Simulation summary

O on C's site with added H near the interface of nitrided SiO2 on the polar faces of 4H-SiC, 6.8 Å into the 4H-SiC from interface 1, the Si face, (0001), of 4H-SiC against nitrided SiO2
functional: hybrid DFT (HSE06)
remark: one site in one model; the passivant doesn't stay bonded at the defect; not checked against measurements
Eb (positive = bound) vs. H_i at 4.9 Å depth in 4H-SiC, EF = E_VBM of 4H-SiC: -0.74 eV
binding energy (bound if positive) versus interstitial H at a depth of 4.9 Å in 4H-SiC, Fermi energy at mid-gap of 4H-SiC: 1.71 eV
Eb (positive = bound) vs. H_i at 4.9 Å depth in 4H-SiC, EF = E_CBM of 4H-SiC: 0.46 eV